Formula; System; Method; Remark; Result
gaseous WOS; name: oxosulfidotungsten; G0W0@ωB97X-D3(BJ)//ωB97X-D3(BJ); "not checked against measurements; a ground state's spin is unsure; spin-contaminated"; "binding energy of occupied level 1, counted from the highest, with levels of like energy grouped 8.6 eV; binding energy of occupied level 2, counted from the highest, with levels of like energy grouped 10.1 eV; binding energy of occupied level 3, counted from the highest, with levels of like energy grouped 10.9 eV; binding energy of occupied level 4, counted from the highest, with levels of like energy grouped 11.7 eV; binding energy of occupied level 5, counted from the highest, with levels of like energy grouped 13.2 eV; binding energy of occupied level 6, counted from the highest, with levels of like energy grouped 13.7 eV"
oxidation by aqueous ClO⁻ of the Si-Si bond at a (100)-like SiF2-Si edge site of the H-terminated Si10 cage model of silicon; 3 additional explicit water molecules, 1 M etchant, single-step oxidation; LC-ωPBE-D3(BJ)/SMD//B3LYP-D4; "this method missed its lab check; in ωB97M-V/SMD it lies below a neighboring minimum, so is no barrier from that side"; Gibbs energy of the transition state relative to the separated reactants (2 Si-O bonds form, Si-Si breaks and O-Cl breaks, 25 °C) 42.8 kJ/mol
freestanding Hf0.5Zr0.5O2 membrane with (100) faces and 6 cation layers, derived from the polar oIII polymorph (Pca2_1); P along c, Hf and Zr in alternate planes, 1×2 periodicity, bare slab, doping 1 Be_Hf and 1 V_O per 51 Å², dopant sites in the first cation layer at the face with the lower vacuum level before doping; PBEsol on r²SCAN+rVV10 geometries; not checked against measurements; "solution energy per Be from wurtzite-type (B4) BeO, precipitating monoclinic HfO2 0.143 eV per Be; vacuum-level step of the doped film minus that of the undoped film (each as the originally higher-level face minus the other) 0.03 eV"
the gas-phase dissociative ionization e⁻ + Y(NH2)(NMe2)2 → Y(NH2)(NMe2)⁺ + NMe2 + 2 e⁻; -; r²SCAN-D4//ωB97X-D3(BJ); not checked against measurements; Eth (thermochemical, 0 K) 8.58 eV
an O vacancy with added N near the interface of amorphous Al2O3 on ZnO(11-20); 0.5 Å into the amorphous Al2O3 from interface 1; HISS; "one site in one model; a lower structure may be missing; includes a wider rearrangement of the stack; not checked against measurements"; "energy change upon passivation, with atoms supplied by or released as N2 molecules and the Fermi energy at the center of the ZnO bandgap (negative when exothermic) 3.13 eV; passivation energy using NH3, liberating 3/2 H2, negative when exothermic, with EF at gap centre of ZnO 4.36 eV"
zincblende gallium monoarsenide; tantalum at an interstitial site, charge state +2, 3 unpaired electrons, free-carrier scattering neglected; r²SCAN + T-matrix and Boltzmann transport; "this method missed its lab check on dopants that give free carriers; the defect's scattering is probably a little low; leaves out scattering by the defect's spin or reorientation"; "lattice thermal conductivity at 300 K for a defect concentration of 1 × 10¹⁷ cm⁻³ 42.5 W/m·K; kL (300 K, defect conc. 1e18 cm⁻³) 41.9 W/m·K; lattice thermal conductivity at 300 K for a defect concentration of 1 × 10¹⁹ cm⁻³ 37.1 W/m·K; lattice thermal conductivity κL (300 K, 1e20 defects/cm³) 21.0 W/m·K; lattice thermal conductivity at 300 K for a defect concentration of 1 × 10²¹ cm⁻³ 7.60 W/m·K"
rutile-structured TiO2 with Ti-site co-substitution of 1 In and 1 Ta per 16-f.u. supercell; lowest-energy arrangement identified, zero stress, space group Cm (No. 8), axes of the ideal rutile cell with a ≤ b; DFT-PBEsol; "not checked against measurements; the rutile cell can't hold a distortion that may lower it; functionals disagree on how polar it is; undoped rutile TiO2 comes out much too soft; includes local shifts around the defects"; "average polar displacement of Ti along a 0.009 Å; average b-axis polar displacement of titanium atoms 0.009 Å; average Ti polar off-centering along c 0.056 Å"
gas-phase dissociative ionization e⁻ + VCl3(NHtBu) → VCl2(NHtBu)⁺ + Cl + 2 e⁻; -; ωB97M-V//ωB97X-D3(BJ); not checked against measurements; Eth (thermochemical, 0 K) 11.26 eV